Computed values

According to transition-state theory on rev-vdW-DF2//r2SCAN+rVV10, the etch step (*O)3SiF + H2O(g) → (*O)2SiF(OH) + *OH (H2O breaking the Si-O back bond) on F/α-cristobalite SiO2(101) at a coverage of 4.9 nm⁻² (1.63 nm² supercell) (remark: r2SCAN+rVV10 missed its lab check on barriers) has a log10 of the reaction rate per free site in s⁻¹ from the gas phase at 1 Torr and 25 °C of -12.9, a log10 of the reaction rate per free site in s⁻¹ from the gas phase at 1 Torr and 250 °C of -6.5, a log10 of the reaction rate per free site in s⁻¹ from the gas phase at 1 Torr and 600 °C of -2.9, a common logarithm of the rate coefficient in s⁻¹ for crossing the barrier from the adsorbed state at 25 °C of -7.4 and a common logarithm of the rate coefficient in s⁻¹ for crossing the barrier from the adsorbed state at 250 °C of 0.5.

At the DFT-r2SCAN level, interstitial oxygen in amorphous indium zinc oxide (In:Zn = 1:1) (site where it relaxes to a peroxide ion in the 0 charge state, with one O coordinated to In at 2.16 and 2.16 Å and the other to Zn at 2.01 Å and In at 2.23 Å) (remark: a learned potential made the glass; not checked against measurements, and a related check on crystals missed; one site in one model) shows a (2-/0) transition level above the valence band of 0.61 eV.

According to transition-state theory on r2SCAN+rVV10, the reaction Al (second layer) + Si (top layer) → Al (top layer) + Si (second layer) (direct exchange between the top two layers; the two bonded atoms swap places directly, with no adatom or vacancy to help) on adsorbate-free Si(001)-(2×1) (surface cell area 2.36 nm²) (remark: not checked against measurements) has a log10(k/s⁻¹) at 400 °C of 2.4, a log10(k/s⁻¹) at 600 °C of 5.0, a log10(k/s⁻¹) at 800 °C of 6.6 and a log10(k/s⁻¹) at 1000 °C of 7.8.

At the transition-state theory on ωB97M-V//r2SCAN+rVV10 level, the reaction O-H* + AlBr3 → O-AlBr2* + HBr (first ligand exchange) on hydroxyl-covered α-Al2O3(0001) surface bearing 15.3 bridging OH groups nm⁻² (surface cell area 1.37 nm²) (remark: r2SCAN+rVV10 missed its lab check on barriers; the products lie above the transition state) shows a log10 of the rate coefficient in s⁻¹ for crossing the barrier out of the adsorbed state at 100 °C of -2.0, a log10 of the rate coefficient in s⁻¹ for crossing the barrier out of the adsorbed state at 200 °C of 1.2, a log10 of the rate coefficient in s⁻¹ for crossing the barrier out of the adsorbed state at 300 °C of 3.3 and a log10 of the rate coefficient in s⁻¹ for crossing the barrier out of the adsorbed state at 400 °C of 4.8.

According to HSE06 band edges on the r2SCAN+rVV10 line-up, a short-circuited Mo(110)/wurtzite Al0.67Sc0.33N(0001)/Mo(110) capacitor (8-cation-plane alloy film, zigzag-chain minority-cation order, Mo (bcc) strained to match, abrupt contacts, single-domain state) (remark: this method missed its lab check) has a φ_Bn at the interface where P points from the electrode into the film of 1.40 eV, an n-type Schottky barrier with polarisation pointing towards the interface of 1.77 eV, an E_F − E_V at the interface that the polarisation points away from of 2.86 eV and a φ_Bp at the interface where P points from the film into the electrode of 2.49 eV.

At the binary-encounter-Bethe (BEB) theory on Hartree-Fock orbitals with an ωB97M-V threshold level, gaseous MoF5(NHMe) (name: pentafluoro(methylamido)molybdenum) (remark: not checked against measurements; Hartree-Fock's electronic state may differ from DFT's) shows a total electron-impact ionization cross section at 12 eV of 0.0924 Å², a total electron-impact ionization cross section at 15 eV of 0.342 Å², a total electron-impact ionization cross section at 20 eV of 1.42 Å², a total electron-impact ionization cross section at 30 eV of 5.19 Å², a total electron-impact ionization cross section at 50 eV of 9.44 Å² and a total electron-impact ionization cross section at 70 eV of 11.3 Å².

At the DFT-r2SCAN level, w-Al0.75Sc0.25N with 6.25% Zr and 2.08% compensating vacancies on the cation sublattice (fully relaxed, single Al32Sc12Zr3N48 SQS, single domain) (remark: the same calculation in r2SCAN+rVV10 missed its lab check) shows a piezoelectric charge constant d33 of 19.8 pm/V, a piezoelectric charge constant d31 of -6.8 pm/V, a piezoelectric charge constant d15 of -1.9 pm/V and a clamped-film piezoelectric coefficient d33,f along c of 12.06 pm/V.

At the r2SCAN+rVV10 level, Pd adatom on free-standing 1L 1H-MoSe2 with a V_Mo + 3V_Se defect complex of adjacent sites, cut from the upper face (binding site reached from above the sheet) (remark: this method missed its lab check) shows a height above the mid-plane of the sheet of -0.37 Å.